When tetragonal Li₂PbHgTe₄ [I4̄2m, tetragonal] is calculated with r2SCAN+rVV10, the G is 9 GPa and the E-modulus is 25 GPa.
We ran r2SCAN on orthorhombic Ag₂ZnO₄ [Fddd, orthorhombic] and found that its G is 24 GPa and its E-modulus is 67 GPa.
We ran r2SCAN on rhombohedral Y₂Al₂C₃ [R3̄m, rhombohedral] and found that its G is 103 GPa and its E-modulus is 248 GPa.
When monoclinic Cd₂Zn₂Te₃Se [C2, monoclinic] is calculated with r2SCAN+rVV10, the G is 19 GPa and the E-modulus is 51 GPa.
We ran r2SCAN+rVV10 on cubic TlCu₂PSe₃ [P2₁3, cubic] and found that its G is 4 GPa and its E-modulus is 12 GPa.
We ran r2SCAN on hexagonal Ti₁₂In₅C₈ [P6̄m2, hexagonal] and found that its G is 105 GPa and its E-modulus is 256 GPa.
When laitakarite (Bi4Se3) [R-3m] is calculated with r2SCAN+rVV10, the G is 20 GPa and the E-modulus is 51 GPa.
We ran r2SCAN on monoclinic Mn₅AlB₆ [P2₁/m, monoclinic] and found that its G is 176 GPa and its E-modulus is 418 GPa.